DFT results

When N on O's site next to Si on La's site in hexagonal La2O3 (P-3m1) (charge -2, at a 6-fold site of O, C1 but nearly Cs symmetry, atom: the defect's Si, with 2 O, 1 N and 4 La as neighbours) is calculated with r2SCAN, the highest single-atom vibrational wavenumber with all other atoms frozen is 444 cm^-1, the middle principal Einstein frequency of the atom with the rest of the lattice held fixed is 431 cm^-1 and the ν̃_E (softest axis, all other atoms fixed) is 408 cm^-1.